When Ga3AlAs4 in Amm2 (at 4 GPa) is calculated with PBE, the effective mass of electrons is 0.05 mₑ.